- Mg4CuO5 (space group Immm, No. 71): MGGAC (remark: doubtful: the average over energy may be far from the value at the Fermi level itself, and can even change the other way) DOS within ~0.2 eV of EF 0.267 states/eV per atom
- Ga3AlN2As2 (space group Pm, No. 6): PBEsol DOS within ~0.2 eV of EF 0.050 states/eV per atom
- Au3InSnBi (space group R3): r2SCAN DOS within ~0.2 eV of EF 0.398 states/eV per atom
- NiV2Si2 (space group P4/mbm, No. 127): r2SCAN DOS within ~0.2 eV of EF 0.850 states/eV per atom
- Mg4La2PtAg (space group Amm2, No. 38): r2SCAN DOS within ~0.2 eV of EF 0.517 states/eV per atom, G_VRH 26.23 GPa, polycrystalline Young's modulus (Hill) 67.92 GPa, Poisson's ratio from the Hill-averaged bulk and shear moduli 0.294, longitudinal wave speed cL in a polycrystal 3.948 km s⁻¹, transverse sound velocity vt of the polycrystalline aggregate 2.131 km s⁻¹
- ScPTe (space group P4/nmm, No. 129): PBEsol DOS within ~0.2 eV of EF 0.406 states/eV per atom
- Ca2NiLi3Ga4 (space group P-4m2): r2SCAN DOS within ~0.2 eV of EF 0.519 states/eV per atom
- Pt4Ni5 (space group I4/mmm, No. 139): PBEsol DOS within ~0.2 eV of EF 1.672 states/eV per atom, electron spin polarization in an energy window around EF -50.98 %, highest spin magnetic moment among all atomic sites 0.731 Bohr magnetons
- CrMoB2 (space group Amm2, No. 38): optB88-vdW DOS within ~0.2 eV of EF 0.582 states/eV per atom, ⟨vF⟩ 4.083 10⁵ m/s
- ZrWTi2Si4 (space group Pmmm, No. 47): r2SCAN+rVV10 DOS within ~0.2 eV of EF 0.579 states/eV per atom
- Ba3Zn2Sn4 (space group C2/m, No. 12): r2SCAN DOS within ~0.2 eV of EF 0.255 states/eV per atom
- Eu2AgAuAs2 (space group P-6m2, No. 187): MS-PBEl DOS within ~0.2 eV of EF 1.155 states/eV per atom, electron spin polarization in an energy window around EF 98.30 %, highest spin magnetic moment among all atomic sites 6.589 Bohr magnetons